| crystal | symmetry | system | functional | lowest plasmon energy for the most conductive or the average polarisation [eV] | photon energy at which the imaginary part of the interband dielectric function reaches 1 (highest-conductivity polarization or polarization average) [eV] |
|---|---|---|---|---|---|
| BaTlPb | P3m1, no. 156 | wavelength: 800, thickness: 10 | PBEsol, for the best-conducting or the mean polarisation | 8.89 | 0.50 |